DFT results

With hybrid DFT (HSE06), we obtain for Al$_{8}$As$_{12}$Ga$_{3}$In in No. 8 (remark: doubtful: it includes the strain energy of another functional's geometry) an energy relative to the composition-weighted average of InAl$_{2}$As$_{3}$ and GaAl$_{2}$As$_{3}$ in their Imm2 forms of 2.218 meV/atom.